LDA gives InAsS [P2_1/m] an incompressibility of 67 GPa.
PBEsol gives Nb3Mo5 [P4mm] an incompressibility of 242 GPa.
PET-MAD-S 1.6 (machine-learned potential) predicts that LaAgN [P4/nmm] has an incompressibility of 90 GPa.
PBEsol gives Cd4MgSe2Te3 [R3m] an incompressibility of 44 GPa.
PET-OMAD-S (machine-learned potential) predicts that Ba2ZrPtO6 [Fm-3m] has an incompressibility of 169 GPa.
SevenNet-l3i5 (machine-learned potential) predicts that CsK2YNb2O8 [P-3m1] has an incompressibility of 38 GPa.
PBEsol predicts that IrAl2 [P-62m] has an incompressibility of 183 GPa.
PBEsol gives In2GaAl2As5 [I-4m2] an incompressibility of 64 GPa.
SevenNet-l3i5 (machine-learned potential) gives SrPt2Hg3 [P6/mmm] an incompressibility of 78 GPa.
PET-MAD-S 1.6 (machine-learned potential) gives MgSiAs2 [Cm] an incompressibility of 57 GPa.
PET-OMat-S (machine-learned potential) gives HfZr2RuN4 [I4/mmm] an incompressibility of 243 GPa.
MACE-MPA-0 (machine-learned potential) predicts that RuCu3Al4 [P4/mmm] has an incompressibility of 141 GPa.
MACE-MPA-0 (machine-learned potential) predicts that ordered GaSb0.2As0.8 [I-4] has an incompressibility of 56 GPa.
PBEsol gives PtGaSi [P4/nmm] an incompressibility of 145 GPa.
PBEsol predicts that Nb2TaMo3 [Cmm2] has an incompressibility of 230 GPa.
r2SCAN predicts that La2Cu2Sn [Cmmm] has an incompressibility of 64 GPa.
PET-OMAD-S (machine-learned potential) predicts that CdPbPAs [I212121] has an incompressibility of 50 GPa.
PBEsol gives Sr4TiSnO8 [C2/m] an incompressibility of 128 GPa.
PBEsol gives CdZn4S3Se2 [R3m] an incompressibility of 68 GPa.
PBEsol predicts that Al2Co [P4/mmm] has an incompressibility of 132 GPa.
SevenNet-0 (machine-learned potential) gives Mg2ZnCu3 [R-3m] an incompressibility of 87 GPa.
rigid-ion Morse (force field) predicts that Mg4CoNiO6 [C2/m] has an incompressibility of 171 GPa.
PET-OMAD-S (machine-learned potential) predicts that Pd3In [Pmm2] has an incompressibility of 160 GPa.
MACE-MPA-0 (machine-learned potential) predicts that CdTiTa [P4/nmm] has an incompressibility of 92 GPa.